| crystal | space group | case | theory | result |
|---|---|---|---|---|
| Gd2Si0.75Ge0.25O5 | P21/c, #14 | random solid solution | r²SCAN | heat of formation -3.45 eV per atom |
| K3Os(SO2)(CN)4·H2O | P-1 | (001) surface, ending in 2 K over 2 N, from the bulk band edges | HSE | ionization potential 5.22 eV |